## Si substituting for Co at the asymmetric 61.9° grain boundary (1 -5 5)/(-7 -1 1) (Σ17) in fluorite CoSi2, lowest arrangement found, 7.93 antisite atoms per nm²
RPBE results
remark: not checked against measurements; a lower structure may exist; may depend on the cell's size
segregation energy from a substitutional site in bulk CoSi2 (negative if bound) (mean per antisite atom): -0.23 eV